Simulation summary

Within optB88-vdW//r2SCAN+rVV10, the reaction [C4H9S]* + MoOF4 → F* + [C4H9S]MoOF3* at a full inhibitor layer of butanethiol (bound by BuSH → C4H9S* + ½ H2; 5.9 per nm²), less one molecule per cell, on bare (110) face of molybdenum (1.54 nm² cell) (remark: not checked against measurements) is found to have a reaction energy from the separated reactants to the adsorbed products of -3.02 eV and an E(separated products) − E(separated reactants) of 1.32 eV.
Within PBE0-D3(BJ)//ωB97X-D3(BJ), the gas-phase dissociative ionization e⁻ + Pt(CO)2(NCMe) → Pt(CO)(NCMe)⁺ + CO + 2 e⁻ (NCMe: acetonitrile) (remark: not checked against measurements) is found to have a thermochemical threshold E_th(0 K) of 8.55 eV.
the second transition state in the aqueous cleavage of the Si-O bond of Si(NHSiH3)(OSiH3)(OH)-OSiH3 (a cluster model of silicon oxynitride) by OH⁻ (3 further explicit waters, etchant at 1 mol/L, associative path; at this point: Si-O breaks) was studied in ωB97M-V/SMD//B3LYP-D4, where its Wiberg bond order (WBO) of the silicon–oxygen bond to the leaving group equals 0.21, its IAO charge on the central Si atom equals 1.83 e and its q_IAO(leaving O) equals -1.03 e.
Within harmonic transition-state theory on r2SCAN+rVV10//rev-vdW-DF2, the reaction Ru(dmbd)* → Ru* + dmbd* on Ru/Si-terminated CsCl-type RuSi(110) (dmbd: 2,3-dimethylbutadiene) (remark: the same calculation in rev-vdW-DF2 missed its lab check on barriers; the barrier may be too low, as DFT didn't follow the whole path; DFT didn't follow the whole path; the saddle is mainly another motion than the bond's breaking) is found to have a log10 k_fwd (s⁻¹) at 200 °C of -7.2, a log10 k_fwd (s⁻¹) at 300 °C of -3.6, a log10 k_fwd (s⁻¹) at 400 °C of -1.1 and a 300 °C reverse rate constant per site at unit coverages, log10(k/s⁻¹) of 6.7.
Within PBEsol at r2SCAN's lattice, interstitial N (N(i)) in monoclinic hafnium oxide [P21/c] (charge +3, C1 symmetry, local vibrational mode: the 2nd highest of 3, mainly a stretch of O-N) (remark: its lab check passed, but had no case like this) is found to have a harmonic vibrational frequency of 1161 cm-1.
Within ωB97X-D3(BJ), gaseous HCS⁻ (singlet, anion of: thioformyl radical) is found to have a vibrational wavenumber in the harmonic approximation (mode 1 out of 3, lowest first) of 967 cm-1, a vibrational wavenumber in the harmonic approximation (mode 2 out of 3, lowest first) of 1136 cm-1 and a vibrational wavenumber in the harmonic approximation (mode 3 out of 3, lowest first) of 2787 cm-1.
A substitutional Hf impurity at the B site (HfB) in zinc-blende boron phosphide [F-43m] (charge +1, Hf relaxed off the site, no free-carrier scattering, 1e20 defects/cm³) was studied in PBEsol (partly with r2SCAN force constants) + T-matrix and Boltzmann transport (remark: the same calculation in r2SCAN missed its lab check on dopants that give free carriers; from a small supercell, whose images affect the defect strongly), where its κ_L at 200 K equals 132 W/(m K), its κ_L at 400 K equals 80.5 W/(m K) and its κ_L at 600 K equals 63.3 W/(m K).
Within HSE06 on r2SCAN geometries, an O atom (bonded to 3 Ga; 3.19 Å from the defect) at an O vacancy holding one H (charge -1; as H on metal; the missing O was bonded to 2 In and 2 Ga; nearest metals Ga at 1.9 Å, Ga at 2.4 Å, In at 2.5 Å, In at 2.6 Å and In at 2.7 Å) in amorphous oxide of In and Ga in the atomic ratio 1:2 (remark: such values missed their lab check; a learned potential made the glass; metals trap two of the electrons, and in HSE06 such forms are almost never as stable as charge +1; the sign means little, as η is near 1) is found to have a ¹⁷O C_Q of -4.88 MHz.
Within r2SCAN+rVV10, pyrrolidine adsorbed on α-cristobalite SiO2(101) with 4.9 single silanols per nm² (coverage 0.61 per nm², intact) (remark: this method missed its lab check) is found to have an E_ads (negative for stable adsorption) of -1.02 eV.
the breaking of the Y-O bond by aqueous F⁻ in yttrium silicate modeled as the cluster Y(OH)2(H2O)-OSi(OH)3 (3 further explicit waters, etchant at 1 mol/L, a path on which the metal first binds the new group) was studied in ωB97M-V/SMD//B3LYP-D4 (remark: this method missed its lab check; rough, as its top isn't a saddle; the metal has fewer neighbors than in many solids, so may react far more easily than its film; the metal may hold too few waters; ωB97M-V's barriers on metals are below measured ones; forms with a further bridge, which can be much lower, were left out), where its in vacuo electronic energy contribution to the free energy of activation at 25 °C equals 52.2 kJ/mol, its continuum solvation correction ΔΔG_solv to the free-energy barrier at 25 °C equals -13.6 kJ/mol, its ZPE correction to the activation free energy at 25 °C equals -0.4 kJ/mol, its thermal enthalpy contribution to ΔG‡ at 25 °C equals -3.4 kJ/mol and its entropy term (-TΔS) of the free energy barrier at 25 °C equals 6.7 kJ/mol.
A freestanding [0001]-oriented nanowire, 0.96 nm in diameter, of palladium silicide [P-62m] (18 atoms per repeat, as Pd12Si6) was studied in r2SCAN meta-GGA, where its N_broken/N_bulk for bonds no longer than 3.06 Å in the ideal cut equals 28 % and its fraction of undercoordinated atoms in the ideal bulk-cut structure equals 67 %.
Within HSE06-D3(BJ) on r2SCAN+rVV10 geometries, parallel-stacked bilayer H-MoTe2 (AbA BcB) (at -1% biaxial strain, sites lettered from the bottom, anions in capitals) (remark: not checked against measurements) is found to have a change in electrostatic potential from the bottom vacuum to the top vacuum of -46.5 mV.